Calculated properties

* SnPbMgTe3 [No. 156]: MACE-MPA-0 (machine-learned potential) average volume per atom 32 Å³/atom
* TiNb4C3 [No. 194], at 16 GPa: PET-MAD-S 1.6 (machine-learned potential) average volume per atom 12 Å³/atom
* Zn2Cu9Ge [No. 123]: MACE-MPA-0 (machine-learned potential) average volume per atom 13 Å³/atom
* Pb3Ge2Sn [I-4m2]: PBEsol average volume per atom 34 Å³/atom